DFT results

According to HSE06 on r2SCAN geometries, an O atom (bonded to 2 In and 2 Zn at 1.91 to 2.26 Å) in amorphous InGaZnO4 generated with a cooling rate of 3 K/ps (defect-free, quenched sample 8) (remark: such values missed their lab check; a learned potential made the glass) has an oxygen-17 quadrupolar coupling C_Q of -1.80 MHz.